compound  case  functional  remark  result
amorphous Si3N4 with 4.3 NH2 and 4.3 NH per nm²  full inhibitor layer of benzotriazole (bound by benzotriazole + NH2* → C6H4N3* + NH3), 1.16 nm² cell, 3.4 molecules per nm²  r2SCAN+rVV10  one patch of a glass that a learned potential made; the slab has a lower form  average length of the N–Si bonds anchoring the molecules to the surface 1.82 Å; mean fragment charge (Bader) for the largest adsorbed piece of a molecule -0.84 e; change in cell dipole moment relative to the uninhibited surface, positive with the positive end outward -0.27 e Å
a-SiO2 slab with 4.1 surface OH per nm²  inhibitor layer of 1,2,4-triazole (bound by triazole + OH* → C2H2N3* + H2O), A = 1.45 nm², θ = 0.7 molecules nm⁻²  r2SCAN+rVV10  one patch of a glass that a learned potential made; the slab has a lower form; this layer may not form  average length of the N–Si bonds anchoring the molecules to the surface 1.77 Å; mean fragment charge (Bader) for the largest adsorbed piece of a molecule -0.76 e; change in cell dipole moment relative to the uninhibited surface, positive with the positive end outward -0.10 e Å
2×1 reconstruction of Si(100) with one OH and one H coadsorbed on each dimer and OH at the same end of every dimer in a row  full inhibitor layer of aniline (bound by aniline → C6H6N* + H*, opening a bond of the surface), A = 1.18 nm², θ = 2.5 molecules nm⁻²  r2SCAN+rVV10  this layer may not form  average length of the N–Si bonds anchoring the molecules to the surface 1.74 Å; change in cell dipole moment relative to the uninhibited surface, positive with the positive end outward 0.08 e Å